First-principles data

Compound, Space group, Functional, Bulk modulus B [GPa]
As2 Ni1 Sr1 Ta1, F222, HSE, 77